ZrSiCSn [R3m] (lattice fixed to that of PbSiCSn) was studied in vdW-DF-C09, where its density of states within about 0.2 eV of the Fermi level equals 0.806 states/eV per atom and its mean Fermi velocity equals 2.627 10⁵ m/s.